Simulation summary

compound; space group; system; functional; result; observed
Sr4Pb3O10; #139; -; HSE06 hybrid DFT; "density 7.168 g/cm³; mean distance to the nearest neighbour 2.239 Å; lattice constant a 4.230 Å; lattice constant c 29.32 Å; mean distance from the Pb site to its 6 nearest neighbours 2.114 Å"; -
RbAgC2; P42/mmc; -; HSE06 hybrid DFT; "density 3.182 g/cm³; mean distance to the nearest neighbour 1.971 Å; lattice constant a 5.274 Å; lattice constant c 8.158 Å; mean distance from the Ag site to its 2 nearest neighbours 2.018 Å"; -
FeCoZn; #156; -; DFT (PBEsol); "density 8.817 g/cm³; mean distance to the nearest neighbour 2.427 Å; lattice constant a 3.987 Å; lattice constant c 4.930 Å; mean distance from the Zn site to its 14 nearest neighbours 2.615 Å"; -
TiMoCo10; #148; -; DFT (PBEsol); "density 9.295 g/cm³; mean distance to the nearest neighbour 2.440 Å; lattice constant a 4.326 Å; lattice constant c 24.24 Å; mean distance from the Ti site to its 12 nearest neighbours 2.496 Å"; -
Ir3TiAl4; #10; -; r2SCAN meta-GGA; "density 10.77 g/cm³; mean distance to the nearest neighbour 2.594 Å; lattice constant a 4.259 Å; lattice constant b 2.981 Å; lattice constant c 8.897 Å; β of the conventional cell 90.01 °"; -
BiInOS2; #129; -; r2SCAN+D3(BJ); "density 6.826 g/cm³; mean distance to the nearest neighbour 2.384 Å; lattice constant a 3.917 Å; lattice constant c 12.81 Å; mean distance from the In site to its first shell of neighbours 2.370 Å"; -
Co2B; Fddd; -; r2SCAN meta-GGA; "density 8.284 g/cm³; mean distance to the nearest neighbour 2.103 Å; lattice constant a 4.073 Å; lattice constant b 7.212 Å; lattice constant c 14.05 Å; shortest distance from Co to another atom 2.117 Å"; Co2B (I4/mcm): density = 8100 kg/m³, or 8.1 g/cm³
AlB4NP4; #160; -; r2SCAN meta-GGA; "density 2.882 g/cm³; mean distance to the nearest neighbour 1.901 Å; shortest distance from P to its first shell of neighbours 1.937 Å; longest distance from P to its first shell of neighbours 1.975 Å"; -
CuCdGaS3; #9; P1 order with 71% unlike pairs; HSE06 hybrid DFT; "density 4.509 g/cm³; mean distance to the nearest neighbour 2.323 Å; lattice constant a 6.807 Å; lattice constant b 11.65 Å; lattice constant c 6.800 Å; β of the conventional cell 111.0 °"; -
Ba4AlInSn2Sb2; #6; -; DFT (PBEsol); "density 5.437 g/cm³; mean distance to the nearest neighbour 3.074 Å; lattice constant a 8.338 Å; lattice constant b 4.920 Å; lattice constant c 8.743 Å; β of the conventional cell 93.51 °"; -
FrHgCu2S2; #12; -; DFT (PBEsol); "density 6.064 g/cm³; mean distance to the nearest neighbour 2.470 Å; lattice constant a 9.156 Å; lattice constant b 5.206 Å; lattice constant c 7.624 Å; β of the conventional cell 112.1 °"; -
Co2Ni2PtAl5; #10; -; r2SCAN meta-GGA; "density 7.771 g/cm³; mean distance to the nearest neighbour 2.470 Å; lattice constant a 6.489 Å; lattice constant b 2.855 Å; lattice constant c 6.520 Å; β of the conventional cell 90.29 °"; -
HoKSe2; #166; -; DFT (PBEsol); "density 5.364 g/cm³; mean distance to the nearest neighbour 2.952 Å; lattice constant a 4.149 Å; mean distance from the K site to its 6 nearest neighbours 3.265 Å"; -
Rb2NiPbO4; #10; -; r2SCAN meta-GGA; "density 6.929 g/cm³; mean distance to the nearest neighbour 2.303 Å; lattice constant a 5.630 Å; lattice constant b 3.371 Å; lattice constant c 6.587 Å; β of the conventional cell 106.2 °"; -
Co6TaSi4; P-6m2; -; DFT (PBEsol); "density 8.620 g/cm³; mean distance to the nearest neighbour 2.261 Å; lattice constant a 6.422 Å; lattice constant c 3.489 Å; mean distance from the Ta site to its 12 nearest neighbours 2.806 Å"; -
In2B2PSb3; #115; -; r2SCAN meta-GGA; "density 5.650 g/cm³; mean distance to the nearest neighbour 2.422 Å; lattice constant a 4.005 Å; lattice constant c 11.87 Å; mean distance from the B site to its 4 nearest neighbours 2.360 Å"; -
Y4PSe2O; #10; -; r2SCAN meta-GGA; "density 5.507 g/cm³; mean distance to the nearest neighbour 2.659 Å; lattice constant a 6.648 Å; lattice constant b 3.873 Å; lattice constant c 6.937 Å; β of the conventional cell 108.9 °"; -
Hf3Cu; #123; -; r2SCAN meta-GGA; "density 12.79 g/cm³; mean distance to the nearest neighbour 2.896 Å; lattice constant a 3.149 Å; lattice constant c 7.842 Å; mean distance from the Hf site to its 14 nearest neighbours 3.187 Å"; -
Ta2Rh3; I4/mmm; -; DFT (PBEsol); "density 14.46 g/cm³; mean distance to the nearest neighbour 2.643 Å; lattice constant a 3.282 Å; lattice constant c 14.30 Å; mean distance from the Ta site to its 14 nearest neighbours 2.910 Å"; -
Mg3Au2Hg2Sb4; #164; -; r2SCAN meta-GGA; "density 8.182 g/cm³; mean distance to the nearest neighbour 2.825 Å; lattice constant a 4.498 Å; lattice constant c 15.70 Å; mean distance from the Mg site to its first shell of neighbours 3.412 Å"; -
PbPtO4; #10; -; DFT (PBEsol); "density 10.45 g/cm³; mean distance to the nearest neighbour 2.026 Å; lattice constant a 4.759 Å; lattice constant b 3.268 Å; lattice constant c 4.765 Å; β of the conventional cell 91.64 °"; -
Yb4Sb2O; #139; -; DFT (PBEsol); "density 9.527 g/cm³; mean distance to the nearest neighbour 2.608 Å; lattice constant a 4.581 Å; lattice constant c 15.81 Å; mean distance from the Yb site to its first shell of neighbours 2.373 Å"; -
Hg2Al2SeTe3; #5; -; r2SCAN meta-GGA; "density 6.215 g/cm³; mean distance to the nearest neighbour 2.622 Å; lattice constant a 11.60 Å; lattice constant b 7.255 Å; lattice constant c 7.111 Å; β of the conventional cell 125.1 °"; -
EuFe5; #191; -; DFT (PBEsol); "density 8.690 g/cm³; mean distance to the nearest neighbour 2.482 Å; lattice constant a 4.962 Å; lattice constant c 3.863 Å; mean distance from the Fe site to its first shell of neighbours 2.430 Å"; -